First-principles data

Within ωB97M-V/SMD//B3LYP-D4, the aqueous oxidation of the Si-Si bond of Si(SiH3)F2-SiH3 (a cluster model of silicon) by H2O2 with F⁻ (3 extra explicit H2O, preassociated etchant at 1 mol/L, multistep oxidation) (remark: this method missed its lab check; the change with temperature is unreliable) is found to have an effective activation Gibbs energy at 80 °C (maximum rise above the lowest preceding minimum, reactants and off-path minima included) of 55.2 kJ mol⁻¹ and a per-bond log10 TST rate (rate in s⁻¹) for 1 M preassociated etchant at T = 80 °C of 4.7.
Within r²SCAN-D4/SMD//B3LYP-D4, Ge(SiH3)2(OH)–SiH3 + H2O (aqueous Ge–Si cleavage, SiGe cluster model) (+3 explicit H2O, pure H2O, direct, no adduct) (remark: this method missed its lab check; the change with temperature is unreliable; ωB97M-V's barriers for Ge and SiGe are far above those from measured etch rates) is found to have a base-10 logarithm of the per-bond Eyring rate (s⁻¹) in neat water at 80 °C of -11.9 and a base-10 logarithm of the per-bond Eyring rate (s⁻¹) in neat water at 160 °C of -8.8.
HfO2 in the orthorhombic Pbcn structure with 6.25% Gd on the cation sublattice and 1.56% charge-compensating vacancies on the O sublattice (fully relaxed, single Hf30Gd2O63 SQS) was studied in r²SCAN+rVV10 (remark: not checked against measurements), where its shortest lattice parameter of the pseudocubic cell equals 4.970 Å, its length of the middle pseudocubic axis equals 5.197 Å and its largest of the three pseudocubic cell lengths equals 5.630 Å.
A C atom (in C6H15O3Si; bonded to 3 H and C; one of 3 alike) of reacted Si(OEt)4 (split into C6H15O3Si (on Al and Ru) and C2H5O (on Al and Ru)) on bare RuAl(110) (coverage 1.00 per nm²) was studied in RPBE ΔSCF on r²SCAN+rVV10 geometries (remark: its lab check passed, but had no case like this; other products may be lower), where its C 1s binding energy (referenced to the Fermi level, calibrated to one measured line) equals 284.94 eV.
Within PBEsol on HSE06 geometries, a substitutional C impurity at the O site complexed with an O vacancy in ordered Hf0.5Zr0.5O2 (Pc) (polar orthorhombic phase, Hf and Zr in alternate (001) planes, charge -1, spin 1/2, on the O site with 1 Hf and 2 Zr at a mean 2.11 Å and the O site with 2 Hf and 2 Zr at a mean 2.19 Å, about C1 symmetry, nucleus: C with 2 Zr at 2.08 to 2.18 Å and 2 Hf at 2.12 to 2.15 Å, part of the defect, 4.43 Å from the atom with the most spin) (remark: this charge is never the stable one) is found to have an A_iso(¹³C) of 6.01 MHz, an anisotropic ¹³C HFC A_aniso (A∥ = A_iso + 2A_aniso) of 4.26 MHz and a local spin population from Voronoi analysis of 0.060 electrons.
An In atom (bonded to 5 O at 2.09 to 2.16 Å) in amorphous In2O3 (defect-free, quenched sample 1) was studied in LAK on r²SCAN geometries (remark: such values missed their lab check, which had only other elements; a learned potential made the glass), where its ¹¹⁵In quadrupolar coupling constant C_Q equals 193 MHz.
Within r²SCAN+rVV10, perovskite-type SrTiO3 in which zirconium replaces 5 of the titanium atoms in 8 formula units (one quasirandom arrangement, vanishing stress tensor, sp. gr. P1, pseudocubic directions labeled so that a ≤ b ≤ c) (remark: not checked against measurements) is found to have a unit-cell edge length a of 4.025 Å, a b-axis lattice constant of 4.032 Å, a c of 4.033 Å, a volume per formula unit of 65.44 Å^3, a mean interoctahedral B–X–B bond angle of 161.2 degrees and a maximum lattice angle deviation from 90° of 0.1 degrees.
A substitutional Cu impurity at the Zr site in monoclinic zirconium dioxide (charge +2, spin 3/2, about C1 symmetry, nucleus: O with 1 Cu at 1.84 Å and 2 Zr at 2.36 to 2.42 Å, with the most spin) was studied in r²SCAN on HSE06 geometries (remark: a lower, rearranged state exists; the ground state is unsure), where its ¹⁷O quadrupole coupling constant equals -10.1 MHz and its local spin population from Voronoi analysis equals 0.797 electrons.
SiH3/RuSi(110) (CsCl-type, Ru/Si-terminated) was studied in RPBE//rev-vdW-DF2 (remark: the same calculation in rev-vdW-DF2 missed its lab check), where its ΔE_form (ref. SiH4(g) and H2(g)) equals -0.82 eV.
An In atom (bonded to 5 O at 2.08 to 2.19 Å) in amorphous InGaZnO_x (In/Ga/Zn molar ratio 1/3/6) (quenched sample no. 2, free of defects) was studied in HSE06 on r²SCAN geometries (remark: such values missed their lab check, which had only other elements; a learned potential made the glass), where its ¹¹⁵In quadrupolar coupling constant C_Q equals 162 MHz.
Within rev-vdW-DF2, substitutional Mg on the Ni site 3.8 Å below the Ni-terminated δ-Ni2Si(100) surface (crystal axes b, a, c in order of increasing length) (remark: this method missed its lab check on pure metals; the clean slab may be magnetic) is found to have an energy to replace one nickel atom with magnesium, using solid magnesium and ferromagnetic solid nickel as reservoirs of 1.47 eV.
Within RPBE, Sc at the Σ3 (111)[1-10] symmetric tilt grain boundary of bcc Mo (areal solute density 1/0.69 nm⁻²) (remark: only its sign in r2SCAN was checked against measurements) is found to have a ΔW_sep per solute atom (Rice-Wang), solute at the most stable site of either fracture surface, negative for embrittlement of -0.93 eV.
Within optB88-vdW//rev-vdW-DF2, CH3CH2CH3 adsorbed on (10-11)-oriented ε-TaN terminated by nitrogen atoms (remark: the same calculation in rev-vdW-DF2 missed its lab check) is found to have an E_ads (negative if bound) of -0.75 eV and a ΔE_form (ref. CH4(g) and H2(g)) of 0.59 eV.
A substitutional Si impurity at the Ga site complexed with an O self-interstitial in beta-gallium(III) oxide (C2/m) (+1 charge state, on the gallium site coordinated by 4 O at 1.84 to 1.87 Å and the oxygen site coordinated by 3 Ga at 1.84 to 1.94 Å) was studied in r2SCAN (remark: such values missed their lab check), where its O 1s binding energy shift relative to defect-free bulk in the initial-state approximation (single atom 0.8 Å from the defect centre) equals 2.03 eV, its O 1s binding energy shift relative to defect-free bulk in the initial-state approximation (single atom 1.7 Å from the defect centre) equals 2.25 eV, its O 1s binding energy shift relative to defect-free bulk in the initial-state approximation (single atom 1.9 Å from the defect centre) equals 0.65 eV, its initial-state O 1s core-level binding-energy shift relative to the perfect crystal, averaged over 2 atoms 2.1 Å from the defect center equals 1.08 eV, its initial-state O 1s core-level binding-energy shift relative to the perfect crystal, averaged over 2 atoms 2.9 Å from the defect center equals 0.16 eV and its O 1s binding energy shift relative to defect-free bulk in the initial-state approximation (single atom 3.8 Å from the defect centre) equals 0.31 eV.
Within RPBE//rev-vdW-DF2, SiH3 adsorbed on the Ru(0001) surface with 1.9 preadsorbed acetylacetonate ligands per nm² (1.59 nm² cell, acac: acetylacetonate) (remark: the same calculation in rev-vdW-DF2 missed its lab check on clean surfaces; a bond is so stretched that an adsorbate may be little more than its pieces; the clean surface's cell may differ in width) is found to have a change in E_ads with respect to the pristine surface (positive = less strongly bound) of 0.45 eV.
Within r²SCAN+rVV10, SiMe2(NMe2)2 adsorbed on bare anatase TiO2(101) (coverage 0.86 per nm², intact) is found to have an adsorbate charge state from Bader charge analysis (net charge, electron gain negative) of 0.18 e and an adsorption-induced change in vacuum level, ΔE_vac of -1.33 eV.